First-principles data

DFT-PBE gives the Ti(111) surface [Fm3̄m] (14.2 Å film) a mean nearest-neighbor separation of 2.819 Å, a height difference between the highest and lowest nuclei in the film of 11.62 Å and a minimum distance between any two atoms of 2.780 Å. r2SCAN+rVV10 gives a two-dimensional crystal of VSnS₄ [C2/m] (2 layers) a net magnetization of 0.15 μB/atom. DFT-PBE predicts that Ag substituting for Mn in MnAl2O4 spinel [Fd-3m] (1 in 8) (remark: doubtful: the moment doesn't fit the electron count, so bands are partly filled on this k-mesh) has a net μ_spin per cell of 5.183 μB and a maximum local spin moment of 3.829 μB. DFT-HSE06 gives the Sn₄GeS₃Te₂(010) surface [R3m] (8.3 Å film) a theoretical energy band gap of 1.23 eV.